## diamond (111) face with all other surface sites capped by H atoms, reaction H2O(g) → OH* + H* (dissociative adsorption) at two neighbouring top atoms (bare C and bare C), 0.88 nm² cell
r²SCAN+rVV10 results
d(O–C) at the TS (bond formed): 3.46 Å
d(H–C) at the TS (bond formed): 1.17 Å
R(O-H) in the transition-state geometry, bond broken: 1.52 Å
lower bound on ν‡ (imaginary mode, absolute value): 130 1/cm